crystal	symmetry	theory	result
N5Zr4	I4/m	r²SCAN	mean atomic volume 13.1 Å³ per atom
KLa2CuMo4O16	P1	HSE06	calculated band gap in the presence of spin-orbit coupling 2.78 eV
KP3Rh5	P4/nmm	r²SCAN	volumetric mass density 6.55 g cm⁻³; energy relative to competing phases 13 meV atom⁻¹; cohesive energy per atom 5.04 eV atom⁻¹; electronic density of states at the Fermi level N(E_F) 0.40 per eV per atom
AgCuLu2O4	P-6m2	r²SCAN	mean atomic volume 15.2 Å³ per atom